Simulation summary

Ca₃GaO (Pm3̄m) was studied in r2SCAN, where its K0 equals 56 GPa.